Computed values

CaZn (110) surface [Pm3̄m, cubic], slab thickness = 20.4 Å by DFT-r2SCAN -> average distance from each atom to its closest neighbor 3.093 Å, separation of the film's two opposite outermost atomic planes 18.21 Å, shortest interatomic contact 3.006 Å
HfZrSn2Se8, sheet by DFT-r2SCAN -> average distance from each atom to its closest neighbor 2.686 Å, geometric thickness (center to center of the outermost atoms) 3.146 Å, unit-cell edge length a 7.567 Å, cell parameter along the b axis 13.40 Å, average bond length from Zr to its 6 closest atoms 2.710 Å, average bond length from Hf to its 6 closest atoms 2.685 Å
Fe₇Ir (100) surface [I4/mmm, tetragonal], slab thickness = 10.1 Å by DFT-r2SCAN -> average distance from each atom to its closest neighbor 2.480 Å, separation of the film's two opposite outermost atomic planes 8.225 Å, shortest interatomic contact 2.439 Å
YCo₂Si₂ (100) surface [I4/mmm, tetragonal], slab thickness = 3.8 Å by DFT-r2SCAN -> average distance from each atom to its closest neighbor 2.338 Å, separation of the film's two opposite outermost atomic planes 2.420 Å, shortest interatomic contact 2.253 Å
Ta₂Pt (100) surface [I4/mcm, tetragonal], slab thickness = 12.7 Å by DFT-r2SCAN -> average distance from each atom to its closest neighbor 2.644 Å, separation of the film's two opposite outermost atomic planes 10.88 Å, shortest interatomic contact 2.583 Å
CaMg₄Pd₂ (001) surface [P4₂/mnm, tetragonal], slab thickness = 11.0 Å by DFT-r2SCAN -> average distance from each atom to its closest neighbor 2.717 Å, separation of the film's two opposite outermost atomic planes 8.848 Å, shortest interatomic contact 2.607 Å
InAlSe₂ (100) surface [I4/mcm, tetragonal], slab thickness = 4.1 Å by DFT-r2SCAN -> average distance from each atom to its closest neighbor 2.553 Å, separation of the film's two opposite outermost atomic planes 2.529 Å, shortest interatomic contact 2.397 Å
ScSbTe [Pnma], (010) surface, 8.1 Å film by DFT-r2SCAN -> average distance from each atom to its closest neighbor 2.904 Å, separation of the film's two opposite outermost atomic planes 7.018 Å, shortest interatomic contact 2.844 Å
Cu2SiTe3 [Cc], (010) surface, 6.2 Å film by DFT-PBEsol -> average distance from each atom to its closest neighbor 2.472 Å, separation of the film's two opposite outermost atomic planes 4.857 Å, shortest interatomic contact 2.346 Å
Pd₂GeO₆ [C2/m, monoclinic], nanosheet, 2-layer by r2SCAN+D3(BJ) -> average distance from each atom to its closest neighbor 1.951 Å, geometric thickness (center to center of the outermost atoms) 6.397 Å, average spacing between adjacent layers 4.420 Å
YPt₂Si (100) surface [Pnma, orthorhombic], slab thickness = 10.9 Å by DFT-r2SCAN -> average distance from each atom to its closest neighbor 2.569 Å, separation of the film's two opposite outermost atomic planes 9.498 Å, shortest interatomic contact 2.413 Å
Pt₃NiO₈ [R3̄m, rhombohedral], nanosheet, 1-layer slab by r2SCAN+rVV10 -> average distance from each atom to its closest neighbor 1.947 Å, geometric thickness (center to center of the outermost atoms) 1.985 Å, unit-cell edge length a 6.049 Å
Co₃Ge₂ (101̄1) surface [R3̄m, rhombohedral], slab thickness = 12.5 Å by DFT-PBEsol -> average distance from each atom to its closest neighbor 2.369 Å, separation of the film's two opposite outermost atomic planes 11.43 Å, shortest interatomic contact 2.341 Å
Pr₂Fe₂O₃Se₂ (100) surface [I4/mmm, tetragonal], slab thickness = 3.9 Å by DFT-PBEsol -> average distance from each atom to its closest neighbor 2.215 Å, separation of the film's two opposite outermost atomic planes 3.961 Å, shortest interatomic contact 2.007 Å
MgMnAu₂ (110) surface [P4/mmm, tetragonal], slab thickness = 6.8 Å by DFT-PBEsol -> average distance from each atom to its closest neighbor 2.711 Å, separation of the film's two opposite outermost atomic planes 4.771 Å, shortest interatomic contact 2.650 Å
Sr₅CaZn₆ (010) surface [Cmmm, orthorhombic], slab thickness = 8.0 Å by DFT-r2SCAN -> average distance from each atom to its closest neighbor 3.186 Å, separation of the film's two opposite outermost atomic planes 5.500 Å, shortest interatomic contact 3.055 Å
Co [R-3m], (0001) surface, 14.7 Å film by DFT-r2SCAN -> average distance from each atom to its closest neighbor 2.308 Å, separation of the film's two opposite outermost atomic planes 13.51 Å, shortest interatomic contact 2.239 Å
titanium (Ti) [R3̄m, rhombohedral], (112̄0) facet, slab thickness = 4.3 Å by DFT-r2SCAN -> average distance from each atom to its closest neighbor 2.698 Å, separation of the film's two opposite outermost atomic planes 2.731 Å, shortest interatomic contact 2.679 Å
CeSn (101̄0) surface [P6₃/mmc, hexagonal], slab thickness = 15.1 Å by DFT-r2SCAN -> average distance from each atom to its closest neighbor 2.994 Å, separation of the film's two opposite outermost atomic planes 12.34 Å, shortest interatomic contact 2.736 Å
Pd₄Ni, (001) slab, approx. thickness: 9 Å, orientation: {100} (parent cubic basis), substitution: Pt for outermost Pd by DFT-PBEsol -> average distance from each atom to its closest neighbor 2.626 Å, geometric thickness (center to center of the outermost atoms) 7.348 Å, substituent–host nearest-neighbor distance in the film 2.752 Å
B2 LaAg (110) surface, slab thickness = 8.0 Å by DFT-r2SCAN -> average distance from each atom to its closest neighbor 3.212 Å, separation of the film's two opposite outermost atomic planes 5.370 Å, shortest interatomic contact 3.130 Å
V₃GaC (110) surface [Cmcm, orthorhombic], slab thickness = 5.7 Å by DFT-r2SCAN -> average distance from each atom to its closest neighbor 2.042 Å, separation of the film's two opposite outermost atomic planes 4.599 Å, shortest interatomic contact 1.862 Å
Zr₂InAl (110) surface [P4/mmm, tetragonal], slab thickness = 6.5 Å by DFT-r2SCAN -> average distance from each atom to its closest neighbor 2.984 Å, separation of the film's two opposite outermost atomic planes 4.483 Å, shortest interatomic contact 2.902 Å
Mg4HfAg5 [P4/mmm], (101) surface, 12.5 Å film by DFT-r2SCAN -> average distance from each atom to its closest neighbor 2.828 Å, separation of the film's two opposite outermost atomic planes 12.28 Å, shortest interatomic contact 2.776 Å